According to DFT-r2SCAN, AgPt2Mo in P4/mmm, no. 123 has an avg. Im ε_inter for λ from 800 to 2500 nm of 53.
At the DFT-r2SCAN level, La2Mg4NiRu in Amm2 shows a shear modulus of 18.2 GPa, an elastic modulus of 49.0 GPa, a lateral contraction ratio ν of 0.34, a crystallographic density Dx of 4.89 g/cm3, an incompressibility K of 50.3 GPa and a universal anisotropy factor AU of 4.3.
At the DFT-r2SCAN level, CrBa2O5 in I4mm, no. 107 shows a ΔE(VB1–VB2) of 0.54 eV.
According to DFT-r2SCAN, V2Se3 in P-1, no. 2 has a V/N of 20.4 Å^3/atom.
At the DFT-HSE06 level, SrLi2GeSe4 in I-42m, no. 121 shows a calculated band-gap energy of 2.22 eV.
At the DFT-r2SCAN level, AuPt2Rh in R-3m, no. 166 shows an imaginary part of the dielectric constant due to interband transitions at 0.5 eV of 100, an imaginary part of the dielectric constant due to interband transitions at 0.75 eV of 78, an imaginary part of the dielectric constant due to interband transitions at 1 eV of 57, an imaginary part of the dielectric constant due to interband transitions at 1.25 eV of 36, an imaginary part of the dielectric constant due to interband transitions at 1.5 eV of 31 and an imaginary part of the dielectric constant due to interband transitions at 2 eV of 22.
According to r²SCAN+rVV10, RaKAsS4 in P21/m, no. 11 has a shortest As–S distance of 2.15 Å, a shortest Ra–S distance of 3.23 Å and a shortest K–S distance of 3.27 Å.
At the r²SCAN+rVV10 level, SrAg2InSe4 in I-42m shows a free-carrier plasma frequency of 2.58 eV, a root-mean-square Fermi velocity of 5.32 ×10⁵ m/s, an electrical resistivity times electron MFP of 41.5 ×10⁻¹⁶ Ω m², a smallest principal plasma frequency of 0.46 eV, a Drude plasma energy (maximum over directions) of 3.14 eV and an electrical resistivity times electron mean free path (ρ·λ) for transport along the best axis of 28.2 ×10⁻¹⁶ Ω m².
At the r²SCAN+rVV10 level, NiC2N2H4S4 in P21/c, no. 14 shows an effective mass of electrons of 5.30 m_e.
According to r²SCAN+rVV10, Ba6P2SBr2 in C2/m has a Br 4p electron count per atom (filled states) of 5.8 and an occupied Br 4p band center relative to the Fermi level of -5.93 eV.
According to r²SCAN+rVV10, IBrCl5 in C2 has a V/N of 32.0 Å^3/atom.
According to DFT-r2SCAN, RuAsSe in P21, no. 4 has a V/N of 17.7 Å^3/atom.
According to DFT-r2SCAN, La4AgGeO in Cmcm has an imaginary part of the dielectric constant due to interband transitions at 3 eV of 9.0 and an imaginary part of the dielectric constant due to interband transitions at 5 eV of 5.8.
According to DFT-r2SCAN, tetragonal BaO2 in I4/mmm, no. 139 has a hole eff. mass (ab plane) of 5.8 m_e and a hole effective mass along [001] of 1.5 m_e.
At the DFT-r2SCAN level, Ba2Sr6PdPt in Fm-3m shows a Ba 5d partial density of states at the Fermi level per eV per Ba atom of 0.85, a Sr 4d partial density of states at the Fermi level per eV per Sr atom of 0.43, a Pd 4d partial density of states at the Fermi level per eV per Pd atom of 0.049 and a Pt 5d partial density of states at the Fermi level per eV per Pt atom of 0.052.
According to DFT-r2SCAN, TaGdCa2O6 in Pc, no. 7 has an electron m* (∥ b) of 4.4 m_e, an electron mass in a direction 19° away from the perpendicular to the b–c plane of 4.6 m_e and an electron effective mass in a direction tilted 19 degrees from the c axis of 11 m_e.
According to r²SCAN shifted to the HSE06 gap + SOC, AlAcLi2O4 in I-42m, no. 121 has a direct-transition absorption onset at α = 1 × 10⁴ cm⁻¹ of 5.92 eV, a calculated absorption threshold measured from the band-gap energy of 0.25 eV, a direct-transition absorption onset at α = 10 × 10⁴ cm⁻¹ of 6.91 eV, a 589 nm absorption coefficient due to k-conserving transitions of 0.00 per μm and a η_max of an ideal 0.5 μm thick solar cell (direct transitions only) of 0.0 %.
According to DFT-r2SCAN, AlNb in Cmmm, no. 65 has a reflectance (λ = 450 nm) of 45 %, a reflectance (λ = 550 nm) of 52 %, a reflectance (λ = 633 nm) of 57 % and a reflectance (λ = 650 nm) of 57 %.
At the DFT-r2SCAN level, Pd5Ga2Sn in I4/mcm shows an absorption cross section per unit volume of a small sphere in water from 400 to 700 nm of 20 μm²/μm³ and an absorption cross section per unit volume of a small sphere in water from 700 to 1350 nm of 7.1 μm²/μm³.
At the DFT-r2SCAN level, Sr2Pd4GeBi3 in P-4m2, no. 115 shows an E_f of -0.61 eV atom⁻¹.
At the DFT-r2SCAN level, RbBa3SbO6 in R-3c shows a V/N of 17.9 Å^3/atom.
According to DFT-r2SCAN, CuPdSr2P2 in P-6m2, no. 187 has a Pd 4d electron count per atom (filled states) of 9.4, an occupied Pd 4d band center relative to the Fermi level of -3.20 eV, a Cu 3d electron count per atom (filled states) of 9.8, an occupied Cu 3d band center relative to the Fermi level of -2.93 eV, a P 3p electron count per atom (filled states) of 4.5 and an occupied P 3p band center relative to the Fermi level of -2.73 eV.
At the DFT-r2SCAN level, ordered Sc2ZnGa0.5Al0.5 in R-3m, no. 166 shows an absorption cross section per unit volume of a small sphere in water from 400 to 700 nm of 15 μm²/μm³ and an absorption cross section per unit volume of a small sphere in water from 700 to 1350 nm of 3.1 μm²/μm³.
At the DFT-r2SCAN level, Rh2HfLa in Cmcm, no. 63 shows a real relative permittivity (n² − k²) at 633 nm of -0.82 and an ε2 at 633 nm of 18.